First-principles data

We ran r2SCAN+rVV10 on monoclinic La$_4$BiTe$_2$Se in P2/m, No. 10 and found that its elastic constant (C46) is 25.1 GPa.
We ran r2SCAN+rVV10 on triclinic Tl$_2$PuTe$_2$O$_8$ in P-1, No. 2 and found that its electrons per atom (filled shells, Tl 6s) is 1.8, its band centre from the valence band top (filled shells, Tl 6s) is -2.89 eV, its electrons per atom (filled shells, Tl 6p) is 0.6, its band centre from the valence band top (filled shells, Tl 6p) is -2.80 eV, its electrons per atom (filled shells, Pu 6d) is 1.6 and its band centre from the valence band top (filled shells, Pu 6d) is -4.28 eV.
When triclinic Tc$_3$Se$_4$F in P-1, No. 2 is calculated with r2SCAN+rVV10, the mean Bader charge (Tc) is 0.75 e, the mean Bader charge (Se) is -0.40 e and the mean Bader charge (F) is -0.67 e.
When orthorhombic MnS$_2$ in Pnnm, No. 58 is calculated with DFT (r2SCAN), the states at the Fermi level per eV per atom of its element (Mn 3d) is 0.19 and the states at the Fermi level per eV per atom of its element (S 3p) is 0.25.